DFT results

reorganized amorphous SiO2 surface with OH termination after HF adsorption to a coverage of 1.4 nm⁻², removal of one surface atom as H2O(g), in-plane supercell area: 1.45 nm2 by r2SCAN+rVV10 (remark: not checked against measurements; a rebuilt layer, which a real surface needn't reach; an upper bound; one patch of a glass that a learned potential made) -> E_removal (easiest site found, any ligands from the surface) 0.86 eV
gas-phase dissociation Te(tBu)F → Te(tBu) + F by r2SCAN-D4//ωB97X-D3(BJ) (remark: not checked against measurements) -> D_0 3.61 eV